First-principles data

MgYSc4 (space group P4/mmm, no. 123) | PBEsol | atomic volume 24.6 A^3/atom
CaPtAl (space group P4/nmm, no. 129), Sr at the Ca position, 1 out of 8 | PET-OMat-S (machine-learned potential) | energy of substitution 0.29 eV
TiTa2Mo (space group Immm, no. 71), (010) face, thickness t = 9.2 Å | HISS+SOC | calculated band gap 0.00 eV
La2Cu6P3 (space group P31m) | BEEF-vdW | DOS within ~0.4 eV of E_F 0.421 states/eV per atom